DFT results

monoclinic ordered W0.125Mo0.875N (Cm), neutral Mo vacancy defect (site 4 of 5), simulation box of 32 atoms by LDA → mean density of states in a window of roughly ±0.4 eV centred on E_F 0.430 states/eV per atom
cubic RuMoV2 (Fm-3m) by PBEsol → mean density of states in a window of roughly ±0.4 eV centred on E_F 0.629 states/eV per atom
AlB2-type MnB2 (P6/mmm), Fe-for-Mn substitution, substitution level 1/8 by PBE → mean density of states in a window of roughly ±0.4 eV centred on E_F 0.298 states/eV per atom, spin polarization near the Fermi level 13.55 %, total spin moment m_s of the cell 0.736 μ_B, highest spin moment of any atom 2.358 μ_B
rhombohedral RuBiO3 (R3c), Pd-for-Ru substitution, with 25% palladium by PBE → mean density of states in a window of roughly ±0.4 eV centred on E_F 0.533 states/eV per atom
Si3CGe2 (Cm), B substituting for C (site 1 of 2), 1 in 6 by r2SCAN → mean density of states in a window of roughly ±0.4 eV centred on E_F 0.073 states/eV per atom
tetragonal BiAlCa4 (P4mm), Y-for-Ca substitution (5-fold site), substitution level 1/16 by PBE (remark: doubtful) → mean density of states in a window of roughly ±0.4 eV centred on E_F 0.780 states/eV per atom
cubic Ga8P7N (Fm-3m) by LDA → mean density of states in a window of roughly ±0.4 eV centred on E_F 0.433 states/eV per atom
B2 RuTi (Pm-3m) by revTPSS → mean density of states in a window of roughly ±0.4 eV centred on E_F 0.282 states/eV per atom
monoclinic ordered NiAl0.5In2.5 (P2/m) by vdW-DF-cx → mean density of states in a window of roughly ±0.4 eV centred on E_F 0.426 states/eV per atom
hexagonal Ti5Si3C (P63/mcm), neutral Si-on-C antisite, simulation box of 36 atoms by PBEsol → mean density of states in a window of roughly ±0.4 eV centred on E_F 0.558 states/eV per atom
B20 AlPt, Pb-for-Al substitution, substitution level 1/16 by PBEsol → mean density of states in a window of roughly ±0.4 eV centred on E_F 0.135 states/eV per atom
rhombohedral ordered Hf0.2Ti0.8N (R-3m), C-for-N substitution (site 2 of 3), substitution level 1/20 by PBEsol → mean density of states in a window of roughly ±0.4 eV centred on E_F 0.374 states/eV per atom
Ti2Ta2NbVC6 (Amm2) by r2SCAN → mean density of states in a window of roughly ±0.4 eV centred on E_F 0.379 states/eV per atom
cubic Cu2Mg (Fd-3m), Zn-for-Cu substitution, substitution level 1/16 by PBE → mean density of states in a window of roughly ±0.4 eV centred on E_F 0.382 states/eV per atom
tetragonal Al4CuPt (I422), Ru-for-Pt substitution, substitution level 1/4 by RPBE → mean density of states in a window of roughly ±0.4 eV centred on E_F 0.381 states/eV per atom
TiVC2 (R-3m), neutral V vacancy, 28-atom cell by PBE → mean density of states in a window of roughly ±0.4 eV centred on E_F 0.347 states/eV per atom
hexagonal Ni4FeLa (P-6m2), Co-for-Ni substitution (6-fold site), with 12.5% cobalt by PBE → mean density of states in a window of roughly ±0.4 eV centred on E_F 1.166 states/eV per atom, spin polarization near the Fermi level -61.32 %, total spin moment m_s of the cell 9.185 μ_B, highest spin moment of any atom 2.681 μ_B
tetragonal TaC (I4/mmm), B-for-C substitution, -2% biaxial strain in the (001) plane, 1/16 doping by LDA (remark: doubtful: the k-mesh, or the interpolation on it, may be too coarse) → mean density of states in a window of roughly ±0.4 eV centred on E_F 0.314 states/eV per atom
monoclinic VWNb2O8 (P2/m), F-for-O substitution (next to 1 Nb and 2 V), with 12.5% fluorine by PBEsol (remark: doubtful: the cell's symmetry or starting geometry may have kept it from a lower structure) → mean density of states in a window of roughly ±0.4 eV centred on E_F 0.450 states/eV per atom, spin polarization near the Fermi level 18.36 %, total spin moment m_s of the cell 1.554 μ_B, highest spin moment of any atom 1.434 μ_B
trigonal Ag3Mg2Li (P-3m1) by r2SCAN → mean density of states in a window of roughly ±0.4 eV centred on E_F 0.295 states/eV per atom
rutile-type IrO2 by PBEsol → mean density of states in a window of roughly ±0.4 eV centred on E_F 0.481 states/eV per atom
Al2PBi (R-3m), under -1.2% of biaxial strain in the (0001) plane by TPSS → mean density of states in a window of roughly ±0.4 eV centred on E_F 0.382 states/eV per atom
monoclinic ordered TiNiGe0.25Si0.75 (Pm) by LDA (VWN) (remark: doubtful: the average over energy may be far from the value at the Fermi level itself, and can even change the other way) → mean density of states in a window of roughly ±0.4 eV centred on E_F 0.539 states/eV per atom
rhombohedral NbTa3TiC5 (R3m), Pb-for-Ta substitution (site 3 of 3), with 16.7% lead by PBEsol → mean density of states in a window of roughly ±0.4 eV centred on E_F 0.276 states/eV per atom